{"compound": "TbAsTe", "space_group": "No. 62", "method": "r²SCAN", "remark": "4f moments left out", "magnetic moment per atom [μB per atom]": 0.0}
{"compound": "KCdSb", "space_group": "No. 129", "method": "r2SCAN+rVV10", "magnetic moment per atom [μB per atom]": 0.0}
{"compound": "TiCo₄Be₃", "space_group": "No. 123", "method": "r²SCAN", "magnetic moment per atom [μB per atom]": 0.0}
{"compound": "Bi₃PdTa₁₂O₃₆", "space_group": "No. 1", "method": "HSEsol", "remark": "the magnetic order is undecided", "magnetic moment per atom [μB per atom]": 0.0}